formula; symmetry; case; method; result
TbIr3B2; No. 191; -; HSE; "undoped conductivity over relaxation time (300 K) 370 ×10¹⁸ per Ω m s; undoped conductivity over relaxation time (600 K) 370 ×10¹⁸ per Ω m s; undoped conductivity over relaxation time (900 K) 380 ×10¹⁸ per Ω m s"
scheelite-type NaTcO4; No. 88; electrons; HSE06+SOC; "highest power factor over relaxation time (300 K) 6.7 ×10¹⁰ W/(m K² s); highest power factor over relaxation time (600 K) 14 ×10¹⁰ W/(m K² s); highest power factor over relaxation time (900 K) 19 ×10¹⁰ W/(m K² s)"